## rhombohedral Ru3IrGeSi3 [R3, #146]
r2SCAN meta-GGA results
density of states within about 0.2 eV of the Fermi energy: 0.587 states/eV per atom

## tetragonal ordered RuGe0.2Si0.8 [P4/mmm, #123]
vdW-DF-cx results
density of states within about 0.2 eV of the Fermi energy: 0.105 states/eV per atom

## NaPd3B [P6/mmm]
r2SCAN meta-GGA results
density of states within about 0.2 eV of the Fermi energy: 0.194 states/eV per atom

## HfZrS3Te [P3m1], -0.75% biaxial strain in the (0001) plane
HSE06+D3(BJ) results
density of states within about 0.2 eV of the Fermi energy: 0.166 states/eV per atom
E_strained − E_unstrained: 1.307 meV per atom
mean in-plane normal stress in the tension-positive convention: -1.233 GPa